ordered Hf₀.₅Zr₀.₅S₂ (P2/m, No. 10), 2D form, 3 layers
functional: PBE+D3(BJ)
average nearest-neighbor distance: 2.545 Å
thickness excluding van der Waals radii: 14.43 Å
mean spacing of neighbouring layers: 5.752 Å

FeSb₂ (iron diantimonide) (Pnnm, No. 58), (001) surface, 6.2 Å film
functional: PBEsol
remark: doubtful
average nearest-neighbor distance: 2.439 Å
vertical distance between the film's topmost and bottommost nuclei: 4.521 Å
shortest nearest-neighbor distance: 2.418 Å